DFT results

At the r2SCAN meta-GGA level, nitrogen-site phosphorus (next to 4 Hf, 1 Mo and 1 Ti) in Hf$_{2}$TiMoN$_{2}$ (Amm2, No. 38) (1 in 8) shows an a-axis length of 3.208 Å, a lattice parameter b of 7.642 Å, a c-axis length of 7.028 Å, an average nearest-neighbor distance at the 6-coordinate dopant site of 2.368 Å and a relative change in volume per atom of 4.655 %.
According to r2SCAN meta-GGA, Sc8Ni6InSn (P2/m) has an enthalpy of formation of -0.48 eV atom⁻¹.
According to DFT (PBEsol), a neutral gold vacancy (10-fold site) in Au$_{6}$Cu (P4/mmm, No. 123) (28-atom cell) has an average DOS within approximately ±0.4 eV of the Fermi level of 0.295 states/eV per atom.
According to r²SCAN+SOC, the (11$\bar{2}$0) face of Zr$_{2}$PtPdGa$_{2}$ (P$\bar{6}$m2, No. 187) (4.5 Å film) has a calculated band gap of 0.00 eV.
According to HSE06 hybrid DFT, a neutral yttrium vacancy in YRuGa (P$\bar{6}$m2, No. 187) (36-atom cell, from the pure elements) (remark: doubtful: it includes the strain energy of another functional's geometry) has a defect formation enthalpy ΔH$_{f}$ of 3.99 eV.
According to r²SCAN+SOC, the (1 0 0) face of Pd$_{5}$Te (Cmmm, No. 65) (8.1 Å film) has a work function Φ of 4.79 eV.
At the DFT (PBEsol) level, the (11-20) surface of Mg4Ir2GeSi (P-6m2) (10.5 Å film) shows a surface energy σ of 1.42 J/m^2.
At the DFT-LDA level, tellurium-site bismuth (site 5 of 5) in Be$_{3}$Zn$_{3}$SeTe$_{5}$ (P3m1, No. 156) (1 in 15) (remark: doubtful: it includes the strain energy of another functional's geometry) shows a substitution energy of 1.66 eV.